DFT results

formula, space group, case, method, remark, result
Ag3In2(PO4)3, "C2/c, no. 15", -, r2SCAN+rVV10, -, atomic volume 12.1 Å3/atom
CrF3, R-3c, -, r2SCAN+U, -, theoretical band gap 3.56 eV
CuMnO3, P-1, -, r2SCAN, -, atomic volume 9.6 Å3/atom
Cu32O, "Pm-3m, no. 221", spin polarisation off, r2SCAN, -, crystal density 9.02 g cm⁻³; atomization energy per atom 3.86 eV per atom; DOS at the Fermi level 0.286 per eV per atom
SrGd2O4, "Pnma, no. 62", -, r2SCAN, -, theoretical band gap 3.98 eV
HfV3O9, "P21/c, no. 14", -, r2SCANh, the magnetic order is undecided, net magnetization 0.00 Bohr magnetons per atom
Zn3AuGaS5 (03-1) surface, "P1, no. 1", -, r2SCAN+rVV10, a learned potential puts a cut that couldn't be used 0.08 J/m² lower, electron affinity (semilocal DFT) 4.12 eV; IE (semilocal DFT) 5.88 eV
Y2Co3Al9, "Cmcm, no. 63", "neutral missing cobalt atom, μ_Co at the Co-rich limit", r2SCAN, -, defect formation enthalpy ΔH_f 2.31 eV
VNi27Si26, "Pm-3m, no. 221", -, r2SCAN, -, crystal density 6.62 g cm⁻³; energy above the lowest-energy combination of other phases 222 meV atom⁻¹; atomization energy per atom 4.92 eV per atom; DOS at the Fermi level 0.28 per eV per atom
TiNb3O6, "R-3, no. 148", -, r2SCAN+rVV10, -, E_form -2.82 eV per atom
BeCdSi2P4, I-4, -, r2SCAN, -, shear modulus 56 GPa; elastic modulus 139 GPa
NaPaO3 (110) surface, "Pm-3m, no. 221", -, r2SCAN, -, surface energy σ 0.93 J m-2